Cd3PuO6 in R-3 by r2SCAN shifted to the HSE06 gap => refractive index at 589 nm (across c) 2.30, refractive index at 589 nm (along c) 2.28
Ag2BiCl5 in C2/c by r2SCAN shifted to the HSE06 gap with spin–orbit coupling => refractive index at 589 nm (at 23° from c) 2.27, refractive index at 589 nm (at 42° from a) 2.32, refractive index at 589 nm (along b) 2.37
RbCaTiBr6 in C2/c by r2SCAN+U+rVV10 shifted to the HSE06 gap => refractive index at 589 nm (at 23° from c) 1.79, refractive index at 589 nm (at 24° from a) 1.82, refractive index at 589 nm (along b) 1.83
IrICl2 in P-1 by r2SCAN+rVV10 shifted to the HSE06 gap => refractive index at 589 nm (at 20° from c) 2.32, refractive index at 589 nm (at 33° from a) 2.57, refractive index at 589 nm (at 41° from b) 2.72
RbLiRuF6 in P312 by r2SCAN shifted to the HSE06 gap => refractive index at 589 nm (across c) 1.53, refractive index at 589 nm (along c) 1.51
Ag3Zn2F7 in I4/mmm by r2SCAN shifted to the HSE06 gap => refractive index at 589 nm (across c) 1.67, refractive index at 589 nm (along c) 1.68
InAlS3 in P21/m by r2SCAN+rVV10 shifted to the HSE06 gap => refractive index at 589 nm (at 6° from c) 2.43, refractive index at 589 nm (along b) 2.47, refractive index at 589 nm (nearly perpendicular to the bc plane) 2.75
SrMgP2O7 (strontium magnesium diphosphate) in P21/c by r2SCAN shifted to the HSE06 gap => refractive index at 589 nm (nearly perpendicular to the ab plane) 1.60, refractive index at 589 nm (along b) 1.60, refractive index at 589 nm (at 7° from a) 1.62
C11H14N2O5 in P21 by r2SCAN+rVV10 shifted to the HSE06 gap => refractive index at 589 nm (at 12° from c) 1.63, refractive index at 589 nm (along b) 1.68, refractive index at 589 nm (at 13° from a) 1.70
C16H20O2 in P-1 by r2SCAN+rVV10 shifted to the HSE06 gap => refractive index at 589 nm (at 19° from b) 1.56, refractive index at 589 nm (at 21° from c) 1.93, refractive index at 589 nm (at 39° from a) 1.99
Rb3DyHo2O6 in C2/m by r2SCAN shifted to the HSE06 gap => refractive index at 589 nm (perpendicular to the ab plane) 1.81, refractive index at 589 nm (along a) 1.88, refractive index at 589 nm (along b) 1.88
BiCuTe2 in Pnma by r2SCAN shifted to the HSE06 gap with spin–orbit coupling => refractive index at 589 nm (along a) 4.42, refractive index at 589 nm (along b) 4.24, refractive index at 589 nm (along c) 4.67
stillwellite-type LBGO in P31 by r2SCAN shifted to the HSE06 gap => refractive index at 589 nm (across c) 1.81, refractive index at 589 nm (along c) 1.84; vs experimental value: LaGeBO5 (phase not stated): refractive index 1.8504 (single crystal, at 404.7 nm, in the basal plane, 296 K, undoped), refractive index 1.8925 (single crystal, at 404.7 nm, along c, 296 K, undoped)
KSr2GaO4 in Cmcm by r2SCAN shifted to the HSE06 gap => refractive index at 589 nm (along a) 1.80, refractive index at 589 nm (along b) 1.78, refractive index at 589 nm (along c) 1.77
NaGdO2 in I41/amd by r2SCAN shifted to the HSE06 gap => refractive index at 589 nm (across c) 1.89, refractive index at 589 nm (along c) 1.93
Ag2BiSbS4 in Imma by r2SCAN shifted to the HSE06 gap => refractive index at 589 nm (along a) 5.11, refractive index at 589 nm (along b) 4.76, refractive index at 589 nm (along c) 4.97